zirconium niobium carbide (Zr₆NbC₇) (space group R3̄m) | HSE06 hybrid DFT | density of states within about 0.4 eV of the Fermi level 0.158 states/eV per atom
tantalum niobium silicide (TaNbSi), slab model of the (110) surface, about 9 Å thick ({112} on the underlying tetragonal axes), with Zr for the outermost Ta | HSE06 hybrid DFT | work function 3.48 eV
silicon carbide (SiC) (space group P3m1), Co_Si defect (site 4 of 5), 1 in 20 | HSE06 hybrid DFT (remark: doubtful: the step to a band edge, which was taken from another method's bands, may not hold here) | calculated gap between filled and empty levels 0.000 eV
CrCo₂ intermetallic (space group Cmcm), (010) slab, 6.4 Å film | MACE-MPA-0 (machine-learned potential) | surface energy 2.62 J/m2
BaMgGa (space group P4/nmm), Sn substituting for Ga, 1 in 8 | GGA-PBEsol | substitution energy -0.81 eV
Hf₃Co₈Cu intermetallic (space group R3m) | GGA-PBEsol | density of states within about 0.4 eV of the Fermi level 1.254 states/eV per atom | spin polarisation near the Fermi level -34.53 % | largest spin moment on one atom 0.916 μB
perovskite barium hafnium sulfide | HSE06 hybrid DFT | calculated band gap 2.00 eV
SrMgAg₂Zn₂ intermetallic (space group P3̄m1), (101̄0) slab, 11.7 Å film | BEEF-vdW | work function 4.11 eV